Simulation summary

PdNi (space group Pm-3m, cubic) by PBEsol (remark: without LO-TO splitting) -> highest Γ-point phonon frequency 227 1/cm